Computed values

With SevenNet-l3i5 (machine-learned potential), we obtain for Ta substituting for Hf in BaHfN2 (P4/nmm) (1 in 8) a substitution energy E_sub of 0.76 eV.
Calculations on the I_Te defect in Sn2AsTe (R-3m, rhombohedral) (1 out of 7) with r2SCAN meta-GGA yield a substitution energy E_sub of -0.21 eV.
With r2SCAN meta-GGA, we obtain for the Se_S defect (4-fold site) in MgS2O7 (magnesium pyrosulfate) (P-1, triclinic) (1 out of 8) a substitution energy E_sub of 3.38 eV.
With DFT (PBEsol), we obtain for the Hg_Al defect in Al3ZnMg3 (P63/m, hexagonal) (1 out of 12) a substitution energy E_sub of -0.30 eV.
Calculations on the W_Al defect in AlNb2C MAX phase (1 out of 8) with r2SCAN meta-GGA (remark: doubtful) yield a substitution energy E_sub of 2.20 eV.
With DFT-LDA, we obtain for Mg substituting for Ge in A15 V3Ge (Pm-3n) (1 in 8) (remark: doubtful: it includes the strain energy of another functional's geometry) a substitution energy E_sub of 3.53 eV.
Calculations on Pd substituting for Zr in Ruddlesden-Popper Ba2ZrO4 (I4/mmm) (1 in 5) with r2SCAN meta-GGA yield a substitution energy E_sub of 9.27 eV.
Calculations on the Hg_Al defect in delta-lithium aluminate (1 out of 10) with HSE06 hybrid DFT yield a substitution energy E_sub of 10.81 eV.
Calculations on the Si_Ga defect (next to 1 Au and 4 Te) in GaAuTe2 (P1, triclinic) (1 out of 8) with r2SCAN+D3(BJ)-ATM yield a substitution energy E_sub of 1.31 eV.
Calculations on the N_C defect (site 2 of 3) in Ta2Zr4C5 (C2/m, monoclinic) (1 out of 15) with MACE-MPA-0 (machine-learned potential) yield a substitution energy E_sub of -1.42 eV.
Calculations on Co substituting for Ti in L12 TiAl3 (Pm-3m) (1 in 8) with HSE06 hybrid DFT yield a substitution energy E_sub of 1.62 eV.
With MACE-MPA-0 (machine-learned potential), we obtain for the Cr_Ni defect in L12 Ni3Mn (Pm-3m, cubic) (1 out of 24) a substitution energy E_sub of 0.59 eV.
Calculations on the Na_Nb defect (5-fold site) in Nb5Ba2O9 (P4/mmm, tetragonal) (1 out of 10) with HSE06 hybrid DFT yield a substitution energy E_sub of 1.06 eV.
With HSE06 hybrid DFT, we obtain for the Te_Se defect in PtLa4SeS2 (P2/m, monoclinic) (1 out of 4) a substitution energy E_sub of 1.09 eV.
Calculations on the Sn_Cu defect in chalcopyrite copper aluminum disulfide (1 out of 10) with DFT-LDA (remark: doubtful: it includes the strain energy of another functional's geometry) yield a substitution energy E_sub of 3.48 eV.
Calculations on the Bi_Se defect in SnHgCu2Se2Te2 (C2, monoclinic) (1 out of 8) with HSE06 hybrid DFT (remark: doubtful: it includes the strain energy of another functional's geometry) yield a substitution energy E_sub of 1.65 eV.